First-principles data

crystal  symmetry  method  remark  directional harmonic mean hole mass ⟨1/mh*⟩⁻¹ [m₀]
Hf3Se8Te  No. 166  LDA  -  0.597
GeSi4C5  Imm2  GFN1-xTB (tight binding)  doubtful  0.703